| Compound | Space group | Case | Theory | Remark | Result |
|---|---|---|---|---|---|
| CuCo2Ge2 | Pmma | - | MACE-MPA-0 (machine-learned potential) | - | volume 12.9 Å³/atom |
| Fe<sub>3</sub>Co<sub>2</sub>Pt | P-3m1 | - | PBE | - | net magnetic moment 2.08 μB/atom |
| aluminium diboride | P6/mmm | -4.5% equibiaxial strain in (0001) | PBE | - | volume 7.9 Å³/atom |
| ordered W<sub>0.25</sub>Mo<sub>0.75</sub>S<sub>2</sub> | Pmm2 | - | GLLB-SC | doubtful | mean electron effective mass 0.75 m_e |
| La<sub>2</sub>ScIn<sub>9</sub> | P-3m1 | - | SevenNet-l3i5 (machine-learned potential) | - | shear modulus (Hill average) 13.24 GPa; Young's modulus (Hill average) 36.34 GPa; elastic constant C11 65.81 GPa; elastic constant C12 37.64 GPa; elastic constant C13 37.20 GPa; elastic constant C33 72.54 GPa |
| ZrTaNb<sub>2</sub>N<sub>4</sub> | P4/mmm | - | SevenNet-0 (machine-learned potential) | - | formation energy -1.14 eV/atom |
| Sr<sub>2</sub>InPO<sub>6</sub> | Fm-3m | - | PBEsol | - | shear modulus (Hill average) 97.56 GPa; Young's modulus (Hill average) 247.1 GPa; elastic constant C11 309.1 GPa; elastic constant C12 109.8 GPa; elastic constant C44 96.21 GPa |
| ordered CdS<sub>0.5</sub>Se<sub>0.5</sub> | R-3m | - | AM05 | - | volume 21.2 Å³/atom |